When Cu4CoAl5 intermetallic (P4/mmm, #123) is calculated with rMS-RPBEl (remark: doubtful: it includes the strain energy of another functional's geometry), the ΔEf is -0.3 eV/atom. We ran HSE12s+SOC on ordered Ba2.5Sr1.5CaZn (I4mm, #107) (I4mm order with 29% unlike pairs) (remark: doubtful: it includes the strain energy of another functional's geometry) and found that its ΔE relative to the Imm2 configuration is 11.39 meV atom⁻¹. When Al5N3O3 (Pmm2, #25) is calculated with r2SCAN meta-GGA, the electron effective mass is 0.53 m0. When the magnesium copper aluminum telluride Mg2CuAlTe4 (I-42m, #121) is calculated with DD-r²SCANH, the calculated lowest direct band-gap energy E_dir is 2.738 eV. When europium orthotantalate (EuTaO4) (C2/c, #15) is calculated with GAM, the net spin moment is 1.0 Bohr magnetons per atom. We ran HSE06 hybrid DFT on the silver bismuth oxide Ag3BiO4 (Aem2, #39) (remark: doubtful: it includes the strain energy of another functional's geometry) and found that its ΔEf is -0.2 eV/atom. We ran DFT (PBEsol) on ScRhIn5 intermetallic (P4/mmm, #123) (-0.5% uniaxial strain along [100]) and found that its cell volume per atom is 21 Å3/atom. We ran DFT (PBEsol) on ordered Sn0.2Si0.8C (P3m1, #156) and found that its Debye temperature from elastic constants is 871.1 K and its directionally averaged hole effective mass (harmonic mean) is 0.598 m0. When MgSc5Mn3Ni3 intermetallic (Imm2, #44) is calculated with DFT (PBEsol), the net spin moment is 0.6 Bohr magnetons per atom. We ran DFT (PBEsol) on ordered Ga0.5In0.5P (P3m1, #156) (remark: doubtful) and found that its average high-frequency dielectric constant is 10.93 and its direction-averaged n(0) is 3.305. We ran MS2 on ordered ZnS0.5Se0.5 (Cm, #8) (-1% uniaxial strain along [100]) and found that its directionally averaged hole effective mass (harmonic mean) is 0.384 m0. When PdCo2Pt5Ni2 (P2/m) (+2% uniaxial strain along [100]) is calculated with r²SCAN+rVV10, the cell volume per atom is 14 Å3/atom. We ran MS2 on the hafnium tantalum tin selenide HfTaSnSe6 (Cm, #8) and found that its DOS within ~0.2 eV of EF is 0.239 states/eV per atom. We ran r2SCAN meta-GGA on the calcium scandium oxide Ca3Sc2O7 (I4/mmm, #139) (remark: doubtful: the average over energy may be far from the value at the Fermi level itself, and can even change the other way) and found that its DOS within ~0.4 eV of EF is 0.836 states/eV per atom. We ran rSCAN on TlAlPo2 (I4/mcm) (+4.5% biaxial strain in the (001) plane) and found that its cell volume per atom is 36 Å3/atom. When MnP-type zirconium monotelluride (Pnma, #62) (at 1 GPa) is calculated with HSE06 hybrid DFT, the DOS within ~0.2 eV of EF is 0.310 states/eV per atom. When SrMg6Al2 intermetallic (P4/mmm, #123) (-0.75% biaxial strain in the (001) plane) is calculated with vdW-DF-cx, the E(ε) − E(0) is 0.479 meV atom⁻¹ and the ⟨σ∥⟩ (tension positive) is -0.479 GPa. When Nb3Mo3PbGe (R3) (+3% uniaxial strain along [0001]) is calculated with DFT (PBEsol), the cell volume per atom is 17 Å3/atom. We ran mBEEF on Zr5Mn4Ru intermetallic (P4/mmm, #123) (remark: doubtful: the run may have ended in a false, metastable or unconverged electronic or spin state) and found that its DOS within ~0.2 eV of EF is 1.144 states/eV per atom, its spin polarization P close to the Fermi level is -49.86 % and its maximum local spin moment is 2.818 μ_B. When Hf4WCN4 (I4mm, #107) is calculated with HSE06 hybrid DFT, the calculated electronic band gap is 0.0 eV. We ran DFT (PBEsol) on Zn2ScPd3 intermetallic (P4/mmm, #123) and found that its bulk modulus B is 147 GPa. We ran sX-LDA on ordered Mg0.4Cd0.4Zn0.2S (P1, #1) (P1 order with 60% unlike pairs) and found that its calculated electronic band gap is 2.6 eV. When WRuCu (I4mm) is calculated with OFR2, the cell volume per atom is 14 Å3/atom. When Ag7Tl intermetallic (Fm-3m, #225) is calculated with N12-SX (remark: doubtful: the k-mesh, or the interpolation on it, may be too coarse), the DOS within ~0.2 eV of EF is 0.135 states/eV per atom.